DFT results

## dissociation step *SiCl2CH2CHCH2 → *CH2CHCH2 + *SiCl2 on the (111) facet of NiSi terminated by both Ni and Si
RPBE//rev-vdW-DF2 results
remark: not checked against measurements
surface reaction energy ΔE, each adsorbate in its own cell: -0.52 eV

## a-SiO2 with an OH site density of 4.1 sites/nm², reaction O-H* + WF6 → O-WF5* + HF, simulation cell cross-section 1.45 nm²
r²SCAN+rVV10 results
remark: not checked against measurements; one patch of a glass that a learned potential made; the slab has a lower form
reaction energy from the separated reactants to the adsorbed products: -0.10 eV
reaction energy including product desorption, relative to the separated reactants: 0.13 eV
energy required to desorb the gaseous product: 0.23 eV

## the reaction AlH2(N(CH3)3)* → AlH(N(CH3)3)* + H* on Cu(111)
r²SCAN+rVV10//rev-vdW-DF2 results
remark: this method puts whole depositions too far uphill
surface reaction energy ΔE, each adsorbate in its own cell: -0.03 eV

## CHNH2_ads → CHNH_ads + H_ads on silicon-terminated tetragonal WSi2(112)
RPBE//rev-vdW-DF2 results
remark: not checked against measurements; the surface itself rearranges
surface reaction energy ΔE, each adsorbate in its own cell: -0.32 eV

## a-HfO2 with an OH site density of 6.7 sites/nm², reaction O-H* + HfCp(NMe2)3 → O-Hf(C5H5)(NMe2)2* + HNMe2 (HfCp(NMe2)3 = (cyclopentadienyl)tris(dimethylamido)hafnium) at a full inhibitor layer of acetic acid (bound by AcOH + OH* → C2H3O2* + H2O; 6.7 per nm²), less one molecule per cell,, simulation cell cross-section 1.19 nm²
rev-vdW-DF2//r²SCAN+rVV10 results
remark: not checked against measurements; a surface atom is drawn up, over an unknown barrier; one patch of a glass that a learned potential made; other bonds change too; the separated products may be too high
reaction energy including product desorption, relative to the separated reactants: -0.12 eV

## bond scission of adsorbed IrH(CO)3 that gives Ir(CO)3* and H* on iridium (111)
RPBE//rev-vdW-DF2 results
remark: this method puts whole depositions too far uphill
surface reaction energy ΔE, each adsorbate in its own cell: -0.15 eV

## conversion of the ring species cyclo[C(CH3)CH2CH2CH2CHCH]* to cyclo[C(CH3)CH2CH2CHCHCH]* with release of H* onto Mo(110)
rev-vdW-DF2 results
remark: not checked against measurements
surface reaction energy ΔE, each adsorbate in its own cell: -0.63 eV

## reaction Rh(acac)(cod)* + O* → Rh(acac)* + cyclo[CH(O)CH2CH2CHCHCH2CH2CH]* on Rh(111), acac: acetylacetonate, cod: 1,5-cyclooctadiene
RPBE//rev-vdW-DF2 results
remark: this method puts whole depositions too far uphill
surface reaction energy ΔE, each adsorbate in its own cell: 1.33 eV

## bond scission of adsorbed CH2CH that gives CH2C* and H* on ruthenium (0001)
RPBE//rev-vdW-DF2 results
remark: not checked against measurements
surface reaction energy ΔE, each adsorbate in its own cell: -0.49 eV

## WOF4(a) + SiH3(a) → WOF3(a) + SiH3F(a) on a W(110) surface
rev-vdW-DF2 results
remark: this method puts whole depositions too far uphill
surface reaction energy ΔE, each adsorbate in its own cell: -1.07 eV

## TaN(10-11) surface reaction Ta(NH)F4* → TaNF4* + H* (ε phase, N-terminated slab)
rev-vdW-DF2 results
remark: this method puts whole depositions too far uphill
surface reaction energy ΔE, each adsorbate in its own cell: -0.90 eV

## Nb(N(CH3)2)* → Nb* + N(CH3)2* on the Si-terminated NbSi2(10-12) surface
rev-vdW-DF2 results
remark: this method puts whole depositions too far uphill; the surface itself rearranges
surface reaction energy ΔE, each adsorbate in its own cell: 0.18 eV

## the reaction Co(CH2CHCH2)(CO)* → Co(CO)* + CH2CHCH2* on Co/Si-terminated CoSi2(110)
r²SCAN+rVV10//rev-vdW-DF2 results
remark: this method puts whole depositions too far uphill
surface reaction energy ΔE, each adsorbate in its own cell: -1.43 eV

## Al(CH3)2Cl + RhCl(CO)2 → Al(CH3)2Cl2 + Rh(CO)2 reaction with all species adsorbed on Al/Rh-terminated RhAl(110)
RPBE//rev-vdW-DF2 results
remark: this method puts whole depositions too far uphill
surface reaction energy ΔE, each adsorbate in its own cell: -0.56 eV

## elementary step *SiH3OC(CH3)(CHC(CH3)(O)) → *acac + *SiH3 over NiSi2(111) (Si-terminated), acac: acetylacetonate
r²SCAN+rVV10//rev-vdW-DF2 results
remark: not checked against measurements; a lower, chelated state may have been missed
surface reaction energy ΔE, each adsorbate in its own cell: -0.08 eV

## dimerized Si(100)-(2×1) surface saturated with one Cl atom per dimer atom, reaction Cl* + SiH4 → H* + SiH3Cl, simulation cell cross-section 1.18 nm²
ωB97M-V//r²SCAN+rVV10 results
remark: not checked against measurements; the gaseous product is hardly bound there
reaction energy from the separated reactants to the adsorbed products: -0.08 eV